First-principles data

According to r2SCAN+rVV10, CeCl3·7H2O [P-1] has a m$_{e}$* (DOS) of 23 m_e, a N$_{c}$ at room temperature of 2.7e+21 per cm³, an E(next same-spin CB) − E(lowest CB) of 0.02 eV, a separation between the spin-up and spin-down conduction band minima of 0.87 eV, a density of states effective mass of holes of 27 m_e and a VB effective density of states at room temperature of 3.4e+21 per cm³.